DFT results

DFT-r2SCAN gives interstitial nitrogen at the coincidence boundary between RuAl(110) and the Si-terminated (111) surface of 3C-SiC (solute coverage 1 atom per 1.64 nm², 13:20 coincidence cell, 16.1° rotation, SiC strained 0.8% and -1.3%) (remark: not checked against measurements; an idealized interface, with no sites tried inside the SiC) an E_seg^FS, interstitial solute from bulk RuAl to the RuAl fracture surface (negative = bound) of -1.35 eV.
DFT-r2SCAN predicts that O in an interstitial site at the commensurate RuAl(110)/TiN(111) interface with N termination on the TiN side (solute coverage 1 atom per 1.64 nm², 13:21 coincidence cell, 11.3° rotation, TiN strained 1.7% and -1.2%) (remark: not checked against measurements; an idealized interface, with no sites tried inside the TiN; the host has moments that may be an artifact) has a free surface segregation energy, bulk RuAl interstitial site → TiN fracture surface (negative when surface-bound) of 0.17 eV.
DFT-r2SCAN predicts that H_i at the RuAl(110)/Ti(0001) CSL interface (1 solute per 1.26 nm², 10:18 surface unit cell match, twist angle 5.3°, Ti strain -2.2% and -4.2%) (remark: not checked against measurements; an idealized interface, with no sites tried inside the Ti; the conductor would break within itself first) has an E_seg^FS, interstitial solute from bulk RuAl to the RuAl fracture surface (negative = bound) of -1.12 eV.